At the DFT (r2SCAN) level, Na3WN3 in Cc, #9 (+1% equibiaxial strain in (010)) shows an electron effective mass m* of 0.76 mₑ.

At the DFT (PBE) level, InAl2N3 in Cc, #9 (-1.5% equibiaxial strain in (001)) shows an electron effective mass m* of 0.25 mₑ.

At the DFT (r2SCAN) level, titanium orthosilicate in P2, #3 (uniaxial strain ∥ [010]: -3.6%, transverse dimensions constant) (remark: doubtful) shows an electron effective mass m* of 1.85 mₑ.

According to DFT (LDA), TiSn3O6 in P4/mmm (on the lattice of TiPb3O6) (remark: doubtful) has an electron effective mass m* of 0.69 mₑ.

According to optB88-vdW, TiSi2O6 in C222, #21 (remark: doubtful) has an electron effective mass m* of 3.76 mₑ.

According to DFT (PBEsol), SrCaHf2O6 in I-42m, #121 (-3.6% biaxial strain parallel to (001), zero out-of-plane strain) has an electron effective mass m* of 0.96 mₑ.

According to DFT (PBEsol), Sr3Hf2PbO9 in P-3m1, #164 has an electron effective mass m* of 0.46 mₑ.

At the DFT (r2SCAN) level, GaBP2 in P-6m2, #187 shows an electron effective mass m* of 0.27 mₑ.

According to AM05, Ga2AlN3 in Cm, #8 has an electron effective mass m* of 0.22 mₑ.

According to DFT (PBEsol), Cd2ZnSSe2 in I-4m2 has an electron effective mass m* of 0.07 mₑ.

At the DFT (PBEsol) level, YAlN2 in P4/mmm, #123 shows an electron effective mass m* of 0.10 mₑ.

According to revPBE, ScInO3 in R32, #155 (-1% equibiaxial strain in (0001)) has an electron effective mass m* of 0.37 mₑ.